Simulation summary

Formula  Symmetry  System  Method  Result
C24H32CuN4O6  P-1  (011) surface, ending in H (out of 3 H) over 2 H (out of 3 H) and 2 H  r2SCAN+rVV10  site-projected magnetic moment of the outermost Cu atoms 0.66 μB
CoSb2  Pnnm  (110) surface, ending in Sb over Sb and 2 Co  r²SCAN  directionally averaged tensile surface stress 0.6 N/m